We ran r2SCAN+rVV10 on WF₆ adsorption on GaN(0001) with Cl coverage of three quarters relative to the top Ga atoms (coverage 0.95 per nm², intact) (remark: the slab has an unscreened polarization field) and found that its Bader net charge on the adsorbed molecule or its fragments is -0.02 e and its shift in the local vacuum level above the surface upon adsorption is -0.03 eV.